Relaxed structures from a DFT study of Zn on Ge's site at the perfect screw dislocation in Ge (Fd-3m)

They can include metastable forms and reference structures, such as a clean host or a free molecule. Learned potentials proposed many of the starting structures, and made any amorphous part.

The defect in the dipole's cell (Ge575Zn, charge +2), relaxed in r2SCAN:
576
Lattice="21.2816 -19.7002 2.0054 20.7081 19.7002 -2.014 0 0 16.0607" pbc="T T T"
Ge 30.178 10.24 -0.995
Ge 27.841 9.474 -0.77
Ge 13.866 6.909 -0.663
Ge 13.87 9.369 -0.732
Ge 25.526 6.193 -0.561
Ge 16.186 10.213 -0.593
Ge 23.175 10.285 -0.572
Ge 16.184 12.678 -0.563
Ge 25.487 13.592 -0.611
Ge 18.552 6.142 -0.494
Ge 20.867 6.983 -0.482
Ge 20.857 9.445 -0.53
Ge 23.167 12.75 -0.519
Ge 18.5 13.514 -0.483
Ge 18.585 3.681 -0.343
Ge 18.474 15.975 -0.345
Ge 20.78 16.828 -0.32
Ge 20.715 19.285 -0.058
Ge 16.444 0.381 -0.031
Ge 40.804 0.41 -0.002
Ge 14.186 -0.472 0.051
Ge 5.837 0.474 0.085
Ge 30.074 0.527 0.28
Ge 25.749 -3.664 0.413
Ge 14.112 -2.937 0.38
Ge 5.717 2.925 0.378
Ge 35.989 3.598 0.386
Ge 28.066 -2.825 0.555
Ge 8.048 3.677 0.631
Ge 11.832 -3.875 0.673
Zn 33.745 2.745 0.695
Ge 8.047 6.158 0.735
Ge 11.826 -6.297 0.755
Ge 30.462 -6.962 0.866
Ge 31.372 6.943 0.901
Ge 10.36 9.428 1.007
Ge 31.364 9.413 0.961
Ge 9.474 -6.993 1.09
Ge 10.362 6.958 1.09
Ge 32.778 -6.159 1.217
Ge 29.011 6.266 1.222
Ge 12.697 10.202 1.229
Ge 32.77 -3.674 1.309
Ge 29.002 3.842 1.309
Ge 26.678 10.288 1.285
Ge 26.675 12.758 1.347
Ge 7.066 -2.773 1.438
Ge 12.751 2.803 1.403
Ge 15.049 6.111 1.392
Ge 17.36 9.408 1.431
Ge 24.351 9.471 1.42
Ge 15.004 13.51 1.421
Ge 35.088 -2.878 1.545
Ge 15.07 3.647 1.549
Ge 22.042 6.169 1.533
Ge 17.368 6.945 1.487
Ge 24.359 7.008 1.456
Ge 19.678 10.245 1.476
Ge 19.667 12.706 1.52
Ge 21.981 13.548 1.51
Ge 4.752 -3.637 1.562
Ge 26.715 2.918 1.589
Ge 10.755 -0.567 1.68
Ge 19.759 2.859 1.699
Ge 22.066 3.706 1.677
Ge 21.951 16.008 1.659
Ge 34.949 -0.388 1.812
Ge 26.635 0.453 1.916
Ge 17.537 -0.451 2.037
Ge 24.377 -0.397 1.995
Ge 2.289 0.442 1.985
Ge 12.97 0.374 1.967
Ge 19.839 0.402 1.984
Ge 37.291 0.407 1.967
Ge 6.976 -0.336 2.116
Ge 20.037 -16.833 2.278
Ge 22.343 -15.983 2.298
Ge 22.236 -3.694 2.307
Ge 17.592 -2.911 2.284
Ge 37.256 2.863 2.329
Ge 22.322 -13.522 2.443
Ge 19.957 -6.994 2.449
Ge 15.284 -3.755 2.389
Ge 24.542 -2.844 2.351
Ge 4.544 3.743 2.389
Ge 17.659 -12.754 2.489
Ge 24.636 -12.683 2.517
Ge 17.656 -10.296 2.543
Ge 19.97 -9.454 2.496
Ge 15.299 -6.215 2.533
Ge 22.27 -6.154 2.457
Ge 15.364 -13.639 2.591
Ge 24.635 -10.22 2.552
Ge 26.957 -6.918 2.622
Ge 10.624 -2.892 2.62
Ge 32.505 3.648 2.638
Ge 12.987 -9.505 2.746
Ge 26.952 -9.378 2.69
Ge 12.987 -7.051 2.75
Ge 29.309 -3.648 2.689
Ge 29.293 -6.122 2.814
Ge 9.203 3.014 2.763
Ge 30.097 0.616 2.933
Ge 32.531 6.097 2.864
Ge 9.105 0.603 3.049
Ge 30.179 10.258 3.023
Ge 33.979 -7.042 3.222
Ge 8.299 -6.132 3.164
Ge 11.549 6.121 3.167
Ge 8.315 -3.655 3.287
Ge 31.621 -2.881 3.342
Ge 30.197 3.026 3.263
Ge 11.554 3.649 3.316
Ge 27.849 7.014 3.287
Ge 13.864 9.405 3.289
Ge 27.847 9.477 3.273
Ge 13.873 6.937 3.358
Ge 16.186 10.226 3.418
Ge 23.172 10.277 3.44
Ge 16.176 12.691 3.444
Ge 25.483 13.578 3.391
Ge 18.545 6.133 3.518
Ge 25.526 6.199 3.462
Ge 20.862 6.975 3.529
Ge 20.853 9.437 3.482
Ge 23.165 12.74 3.492
Ge 18.493 13.524 3.531
Ge 36.269 -3.717 3.556
Ge 3.545 -2.834 3.626
Ge 16.261 2.82 3.615
Ge 25.544 3.737 3.593
Ge 38.583 -2.896 3.678
Ge 23.237 2.893 3.706
Ge 18.573 3.671 3.667
Ge 18.467 15.986 3.67
Ge 20.774 16.831 3.698
Ge 38.527 -0.434 3.921
Ge 27.977 -0.337 3.866
Ge 3.38 -0.389 3.986
Ge 21.002 -0.42 4.022
Ge 16.306 0.372 3.992
Ge 23.285 0.437 3.992
Ge 33.959 0.412 3.988
Ge 40.831 0.41 3.983
Ge 20.693 19.286 3.984
Ge 13.986 -0.487 4.101
Ge 5.637 0.461 4.064
Ge 23.522 -16.803 4.281
Ge 18.866 -16.02 4.324
Ge 18.761 -3.729 4.308
Ge 21.067 -2.877 4.284
Ge 31.756 -0.555 4.287
Ge 18.787 -6.19 4.45
Ge 25.745 -3.637 4.423
Ge 14.11 -2.937 4.394
Ge 5.715 2.926 4.394
Ge 36.051 3.644 4.413
Ge 18.841 -13.56 4.472
Ge 25.81 -13.497 4.527
Ge 21.154 -12.716 4.461
Ge 21.145 -10.253 4.505
Ge 23.463 -9.414 4.545
Ge 16.473 -7.03 4.529
Ge 23.455 -6.949 4.49
Ge 28.06 -2.774 4.539
Ge 14.156 -12.803 4.628
Ge 16.477 -9.491 4.563
Ge 25.774 -6.107 4.585
Ge 11.777 -3.69 4.65
Ge 33.711 2.837 4.574
Ge 28.13 -12.681 4.699
Ge 14.164 -10.344 4.705
Ge 28.131 -10.222 4.713
Ge 7.993 3.864 4.684
Ge 11.781 -6.17 4.755
Ge 8.003 6.285 4.765
Ge 30.467 -6.98 4.888
Ge 31.352 6.97 4.908
Ge 30.459 -9.442 4.964
Ge 10.365 9.434 5.023
Ge 31.352 9.429 4.984
Ge 9.467 -6.973 5.114
Ge 10.357 6.972 5.099
Ge 32.821 -6.288 5.217
Ge 32.829 -3.866 5.289
Ge 29.039 6.157 5.256
Ge 12.694 10.215 5.273
Ge 26.66 10.313 5.297
Ge 7.075 -2.815 5.419
Ge 29.022 3.676 5.363
Ge 15.049 6.096 5.405
Ge 17.36 9.407 5.441
Ge 24.344 9.472 5.437
Ge 26.658 12.771 5.367
Ge 12.763 2.764 5.45
Ge 22.033 6.173 5.548
Ge 17.368 6.941 5.501
Ge 24.348 7.01 5.472
Ge 19.68 10.245 5.488
Ge 19.672 12.708 5.529
Ge 15.013 13.491 5.452
Ge 21.989 13.551 5.522
Ge 4.757 -3.659 5.563
Ge 35.106 -2.922 5.577
Ge 26.699 2.922 5.617
Ge 15.079 3.626 5.569
Ge 9.071 0.556 5.691
Ge 19.751 2.861 5.71
Ge 22.057 3.712 5.688
Ge 21.961 16.014 5.668
Ge 35.181 -0.456 5.899
Ge 26.832 0.47 5.895
Ge 17.532 -0.454 6.003
Ge 6.858 -0.385 5.98
Ge 24.513 -0.387 6.002
Ge 19.815 0.404 5.973
Ge 37.441 0.384 5.995
Ge 12.85 0.328 6.13
Ge 2.285 0.439 6.053
Ge 20.052 -16.836 6.29
Ge 22.357 -15.99 6.313
Ge 22.247 -3.685 6.326
Ge 17.583 -2.91 6.29
Ge 15.278 -3.758 6.408
Ge 24.559 -2.837 6.377
Ge 37.268 2.827 6.354
Ge 4.545 3.742 6.404
Ge 22.331 -13.528 6.457
Ge 17.656 -12.756 6.502
Ge 24.645 -12.689 6.533
Ge 19.968 -9.453 6.513
Ge 19.96 -6.991 6.467
Ge 15.298 -6.217 6.539
Ge 22.276 -6.148 6.475
Ge 15.336 -13.595 6.605
Ge 17.651 -10.294 6.557
Ge 24.636 -10.227 6.567
Ge 26.952 -6.945 6.63
Ge 9.203 2.881 6.631
Ge 12.978 -9.499 6.729
Ge 26.96 -9.412 6.698
Ge 12.978 -7.038 6.714
Ge 29.27 -3.656 6.671
Ge 32.508 3.643 6.72
Ge 29.274 -6.128 6.82
Ge 10.626 -3.02 6.78
Ge 31.721 -0.608 6.931
Ge 32.521 6.116 6.851
Ge 30.169 10.259 7.041
Ge 10.722 -0.61 7.064
Ge 8.279 -6.128 7.189
Ge 31.622 -3.019 7.214
Ge 11.529 6.113 7.174
Ge 33.975 -7.027 7.288
Ge 8.276 -3.657 7.334
Ge 11.513 3.64 7.298
Ge 27.833 7.032 7.258
Ge 13.871 9.367 7.297
Ge 27.836 9.484 7.263
Ge 30.196 2.887 7.384
Ge 13.867 6.908 7.367
Ge 16.188 10.21 7.435
Ge 25.488 13.592 7.419
Ge 18.552 6.144 7.536
Ge 25.521 6.197 7.472
Ge 20.868 6.984 7.549
Ge 20.857 9.446 7.5
Ge 23.176 10.285 7.459
Ge 16.187 12.671 7.463
Ge 23.168 12.75 7.512
Ge 18.501 13.512 7.546
Ge 36.279 -3.751 7.579
Ge 3.566 -2.838 7.631
Ge 16.28 2.829 7.642
Ge 25.527 3.737 7.617
Ge 38.582 -2.905 7.706
Ge 23.222 2.894 7.716
Ge 18.585 3.683 7.687
Ge 18.477 15.972 7.685
Ge 20.782 16.826 7.709
Ge 33.852 0.331 7.856
Ge 38.53 -0.451 7.996
Ge 3.52 -0.389 8.007
Ge 20.979 -0.419 8.01
Ge 27.853 -0.386 8.027
Ge 16.444 0.382 8
Ge 23.28 0.433 7.958
Ge 40.811 0.406 8.027
Ge 20.719 19.282 7.973
Ge 14.186 -0.47 8.081
Ge 5.839 0.471 8.114
Ge 23.52 -16.801 8.309
Ge 18.867 -16.019 8.327
Ge 18.753 -3.724 8.319
Ge 21.059 -2.876 8.295
Ge 30.068 0.556 8.308
Ge 25.752 -3.659 8.441
Ge 14.112 -2.935 8.41
Ge 5.72 2.923 8.408
Ge 36.074 3.621 8.43
Ge 18.84 -13.561 8.483
Ge 21.154 -12.719 8.471
Ge 21.144 -10.258 8.518
Ge 16.464 -7.029 8.544
Ge 23.453 -6.957 8.505
Ge 18.779 -6.186 8.464
Ge 25.813 -13.497 8.553
Ge 16.472 -9.49 8.579
Ge 23.461 -9.419 8.558
Ge 25.772 -6.124 8.597
Ge 28.07 -2.816 8.585
Ge 33.758 2.758 8.562
Ge 14.148 -12.778 8.654
Ge 14.145 -10.309 8.718
Ge 11.833 -3.874 8.704
Ge 8.05 3.676 8.66
Ge 28.125 -12.661 8.764
Ge 28.128 -10.207 8.757
Ge 11.825 -6.295 8.785
Ge 8.047 6.156 8.764
Ge 30.462 -6.967 8.896
Ge 31.352 6.967 8.926
Ge 30.463 -9.434 8.98
Ge 10.36 9.424 9.036
Ge 31.36 9.43 8.997
Ge 9.471 -6.982 9.126
Ge 10.361 6.956 9.12
Ge 32.777 -6.167 9.246
Ge 32.777 -3.689 9.343
Ge 28.989 3.856 9.332
Ge 28.998 6.278 9.255
Ge 12.696 10.196 9.259
Ge 26.676 10.292 9.319
Ge 12.751 2.804 9.434
Ge 15.049 6.111 9.423
Ge 26.674 12.762 9.38
Ge 7.067 -2.776 9.469
Ge 17.368 6.946 9.518
Ge 24.359 7.01 9.491
Ge 17.361 9.408 9.462
Ge 24.35 9.473 9.454
Ge 19.678 10.246 9.506
Ge 15.012 13.483 9.458
Ge 21.981 13.548 9.541
Ge 4.752 -3.637 9.592
Ge 35.11 -2.939 9.591
Ge 26.708 2.921 9.622
Ge 15.069 3.648 9.58
Ge 22.042 6.17 9.566
Ge 19.668 12.706 9.551
Ge 10.755 -0.566 9.711
Ge 19.757 2.86 9.732
Ge 22.064 3.707 9.711
Ge 21.95 16.008 9.69
Ge 34.989 -0.493 9.879
Ge 26.634 0.454 9.945
Ge 24.375 -0.396 10.025
Ge 2.291 0.441 10.015
Ge 12.969 0.375 9.997
Ge 19.838 0.403 10.015
Ge 37.305 0.373 10.006
Ge 17.537 -0.45 10.067
Ge 6.977 -0.338 10.148
Ge 20.038 -16.838 10.307
Ge 22.344 -15.984 10.328
Ge 22.235 -3.696 10.336
Ge 17.592 -2.909 10.314
Ge 15.284 -3.753 10.419
Ge 24.54 -2.845 10.38
Ge 37.257 2.821 10.39
Ge 4.546 3.742 10.418
Ge 22.321 -13.523 10.473
Ge 17.655 -12.767 10.516
Ge 24.636 -12.685 10.547
Ge 19.964 -9.462 10.525
Ge 19.954 -6.999 10.478
Ge 22.268 -6.157 10.487
Ge 15.334 -13.609 10.61
Ge 17.646 -10.303 10.571
Ge 24.635 -10.221 10.582
Ge 15.299 -6.212 10.563
Ge 26.951 -9.38 10.719
Ge 26.955 -6.92 10.652
Ge 29.309 -3.654 10.716
Ge 10.624 -2.893 10.651
Ge 32.547 3.631 10.692
Ge 12.987 -9.5 10.777
Ge 12.987 -7.048 10.78
Ge 29.291 -6.127 10.842
Ge 9.203 3.013 10.793
Ge 30.101 0.588 10.949
Ge 32.551 6.099 10.855
Ge 9.104 0.603 11.08
Ge 30.183 10.248 11.065
Ge 8.3 -6.132 11.202
Ge 11.549 6.121 11.198
Ge 33.98 -7.05 11.252
Ge 8.315 -3.655 11.322
Ge 30.199 2.998 11.253
Ge 11.554 3.648 11.347
Ge 27.852 7.018 11.326
Ge 13.864 9.403 11.32
Ge 27.847 9.48 11.308
Ge 31.62 -2.896 11.368
Ge 13.872 6.936 11.389
Ge 25.482 13.58 11.424
Ge 18.544 6.135 11.549
Ge 25.529 6.198 11.497
Ge 20.852 9.438 11.514
Ge 16.187 10.221 11.455
Ge 23.17 10.278 11.473
Ge 16.178 12.683 11.484
Ge 23.164 12.741 11.524
Ge 36.283 -3.761 11.596
Ge 16.259 2.821 11.646
Ge 25.548 3.737 11.629
Ge 20.861 6.976 11.56
Ge 18.494 13.52 11.565
Ge 38.587 -2.908 11.712
Ge 3.545 -2.835 11.657
Ge 23.238 2.893 11.74
Ge 18.571 3.672 11.699
Ge 18.468 15.982 11.706
Ge 20.774 16.83 11.731
Ge 27.973 -0.343 11.893
Ge 3.38 -0.389 12.017
Ge 38.534 -0.449 11.966
Ge 16.305 0.373 12.023
Ge 23.287 0.436 12.023
Ge 33.973 0.352 12.006
Ge 40.834 0.404 12.015
Ge 20.692 19.286 12.019
Ge 13.985 -0.487 12.132
Ge 21.003 -0.419 12.052
Ge 5.638 0.46 12.095
Ge 23.525 -16.804 12.31
Ge 18.862 -16.03 12.35
Ge 18.762 -3.729 12.338
Ge 21.068 -2.877 12.314
Ge 31.753 -0.579 12.313
Ge 14.109 -2.937 12.424
Ge 5.714 2.926 12.425
Ge 18.832 -13.568 12.504
Ge 21.148 -12.722 12.491
Ge 21.141 -10.258 12.535
Ge 23.453 -6.952 12.519
Ge 18.788 -6.19 12.48
Ge 25.743 -3.64 12.451
Ge 36.077 3.627 12.469
Ge 25.81 -13.498 12.558
Ge 16.479 -9.492 12.595
Ge 23.46 -9.418 12.575
Ge 16.473 -7.03 12.558
Ge 25.772 -6.11 12.614
Ge 28.058 -2.782 12.566
Ge 33.758 2.773 12.597
Ge 14.171 -12.796 12.671
Ge 28.13 -12.684 12.729
Ge 14.164 -10.337 12.737
Ge 28.129 -10.225 12.743
Ge 11.778 -3.69 12.681
Ge 7.993 3.863 12.715
Ge 11.782 -6.172 12.788
Ge 8.003 6.285 12.796
Ge 30.464 -6.983 12.917
Ge 31.382 6.907 12.95
Ge 30.458 -9.445 12.993
Ge 31.37 9.39 13.016
Ge 10.357 6.973 13.13
Ge 10.364 9.435 13.054
Ge 9.471 -6.977 13.153
Ge 32.818 -6.298 13.245
Ge 32.827 -3.877 13.318
Ge 29.051 6.144 13.287
Ge 12.693 10.215 13.304
Ge 26.66 10.312 13.332
Ge 29.064 3.667 13.39
Ge 15.048 6.096 13.436
Ge 26.658 12.77 13.398
Ge 7.074 -2.814 13.451
Ge 12.762 2.764 13.482
Ge 17.367 6.94 13.534
Ge 24.349 7.009 13.504
Ge 17.361 9.405 13.477
Ge 24.344 9.472 13.467
Ge 19.68 10.244 13.52
Ge 15.009 13.495 13.488
Ge 4.756 -3.658 13.595
Ge 35.11 -2.95 13.598
Ge 26.722 2.916 13.645
Ge 15.077 3.626 13.6
Ge 22.034 6.172 13.578
Ge 19.671 12.707 13.562
Ge 21.988 13.552 13.554
Ge 9.071 0.556 13.723
Ge 19.751 2.86 13.74
Ge 22.058 3.711 13.72
Ge 21.96 16.015 13.701
Ge 35.179 -0.493 13.936
Ge 26.839 0.464 13.929
Ge 17.532 -0.455 14.033
Ge 6.857 -0.384 14.012
Ge 24.516 -0.389 14.033
Ge 19.815 0.403 14.003
Ge 37.431 0.387 14.025
Ge 2.284 0.439 14.084
Ge 12.85 0.328 14.162
Ge 20.052 -16.841 14.319
Ge 22.355 -15.993 14.337
Ge 17.584 -2.911 14.32
Ge 15.278 -3.759 14.438
Ge 22.247 -3.686 14.356
Ge 24.56 -2.839 14.407
Ge 37.277 2.831 14.429
Ge 4.542 3.743 14.433
Ge 22.328 -13.531 14.487
Ge 17.655 -12.762 14.538
Ge 19.967 -9.456 14.544
Ge 19.959 -6.993 14.498
Ge 22.275 -6.15 14.505
Ge 15.337 -13.609 14.648
Ge 24.642 -12.692 14.561
Ge 17.65 -10.299 14.589
Ge 24.633 -10.23 14.596
Ge 15.299 -6.22 14.57
Ge 26.957 -9.418 14.727
Ge 12.978 -7.042 14.747
Ge 26.946 -6.952 14.66
Ge 29.259 -3.67 14.697
Ge 9.202 2.882 14.663
Ge 12.983 -9.506 14.765
Ge 29.267 -6.139 14.85
Ge 10.626 -3.02 14.811
Ge 32.565 3.506 14.762
Ge 31.726 -0.637 14.945
Ge 32.555 6.019 14.909
Ge 10.722 -0.609 15.095
Ge 8.279 -6.13 15.222
Ge 31.604 -3.04 15.237
Ge 11.529 6.114 15.205
Ge 33.973 -7.025 15.319
Ge 11.512 3.64 15.329
Ge 27.842 7.021 15.291
Ge 8.276 -3.657 15.367
Ge 30.219 2.853 15.426
Ge 36.272 -3.739 15.617
Ge 25.539 3.733 15.643
Ge 38.58 -2.9 15.739
Ge 3.565 -2.837 15.664
Ge 16.279 2.828 15.672
Ge 23.229 2.892 15.743
Ge 33.815 0.421 15.77
Ge 3.519 -0.387 16.039
Ge 20.98 -0.42 16.04
Ge 38.52 -0.445 16.027
Ge 23.283 0.432 15.988
Ge 27.853 -0.396 16.063
Ge 23.517 -16.801 16.337
Ge 18.753 -3.725 16.349
Ge 21.06 -2.877 16.325
Ge 18.87 -16.024 16.354
Ge 18.841 -13.564 16.519
Ge 21.152 -12.721 16.5
Ge 21.144 -10.259 16.549
Ge 23.451 -6.959 16.536
Ge 18.779 -6.188 16.495
Ge 25.812 -13.496 16.582
Ge 16.473 -9.495 16.614
Ge 23.46 -9.421 16.588
Ge 16.463 -7.032 16.575
Ge 25.769 -6.128 16.628
Ge 14.155 -12.798 16.704
Ge 28.125 -12.661 16.795
Ge 14.148 -10.323 16.753
Ge 28.128 -10.205 16.787
Ge 30.464 -9.432 17.011
